Simulation summary

V5Cu [Cmmm] by rev-vdW-DF2 => formation energy per atom 0.1 eV per atom
Mg2Zn3S2Te3 [R3m] by r2SCAN meta-GGA => formation energy per atom -0.9 eV per atom
BaMgLa2O5 [Immm] by MACE-MPA-0 (machine-learned potential) => formation energy per atom -3.2 eV per atom
Ca6Bi3IBr2 [C2/m] by SevenNet-l3i5 (machine-learned potential) => formation energy per atom -1.3 eV per atom
Pb4SSeTe2 [Pmm2] by r2SCAN+SOC => formation energy per atom -0.5 eV per atom
ScTaO4 [I-4m2] by DFT-LDA => formation energy per atom -3.6 eV per atom
Zr3O [R-3c] by DFT (PBEsol) => formation energy per atom -1.5 eV per atom
Ba2CoIn [R3m] by r2SCAN+rVV10 => formation energy per atom 0.1 eV per atom
Au2InAl3 [P-4m2] by optB88-vdW => formation energy per atom -0.4 eV per atom
WV2N [C2/m] by HSE06 hybrid DFT (remark: doubtful: it includes the strain energy of another functional's geometry) => formation energy per atom -0.6 eV per atom
CdMgO2 [P63/mmc] by r2SCAN meta-GGA => formation energy per atom -1.3 eV per atom
CuScTe2 [I-42d] by SCAN+rVV10 (remark: doubtful: it includes the strain energy of another functional's geometry) => formation energy per atom -0.7 eV per atom
KBeP [P-6m2] by PET-MAD-S 1.6 (machine-learned potential) => formation energy per atom -0.6 eV per atom
MgZn3S4 [P3m1] by r2SCAN meta-GGA => formation energy per atom -1.2 eV per atom
Ta2AuZn [Cmm2] by rSCAN => formation energy per atom -0.1 eV per atom
LaYAgZn [P4mm] by DFT-LDA (remark: doubtful: it includes the strain energy of another functional's geometry) => formation energy per atom -0.3 eV per atom
NbIrSi [F-43m] by optB88-vdW => formation energy per atom -0.7 eV per atom
CsK2Br3 [P-3m1] by HSE06 hybrid DFT => formation energy per atom -1.9 eV per atom
Cs2KRhCl6 [Fm-3m] by PET-OMat-S (machine-learned potential) => formation energy per atom -1.6 eV per atom
MgGa2S3Te [P1] by r2SCAN meta-GGA => formation energy per atom -1.0 eV per atom
Mg3Sc2Rh [P4/mmm] by HSE06 hybrid DFT => formation energy per atom -0.4 eV per atom
Sc3ZrO [Pm-3m] by DFT (PBEsol) => formation energy per atom -1.2 eV per atom
VFe4AlSi2 [R-3m] by DFT (PBEsol) => formation energy per atom -0.6 eV per atom
NiAgIn [F-43m] by HSE06 hybrid DFT => formation energy per atom 0.1 eV per atom
Sr2Ca2Ru4Si3Ge [I4mm] by optB88-vdW (remark: doubtful: it includes the strain energy of another functional's geometry) => formation energy per atom -0.6 eV per atom
SrNiCu2 [R-3m] by optB86b-vdW => formation energy per atom -0.1 eV per atom
BaAg2Ga2 [I4/mmm] by WC => formation energy per atom -0.4 eV per atom
NbIr [Cmmm] by optB86b-vdW (remark: doubtful: it includes the strain energy of another functional's geometry) => formation energy per atom -0.5 eV per atom
Ba2RuRhGe2 [P-4m2] by vdW-DF-C09 => formation energy per atom -0.6 eV per atom
Zr2RuPd [Fm-3m] by r2SCAN-L => formation energy per atom -0.6 eV per atom
Sc2O3 [C2/m] by r2SCAN meta-GGA => formation energy per atom -3.8 eV per atom [lab value: Sc2O3 (Ia-3): formation enthalpy = -1906.7 kJ/mol (298 K)]
LuPt3B [P4mm] by r2SCAN meta-GGA => formation energy per atom -1.0 eV per atom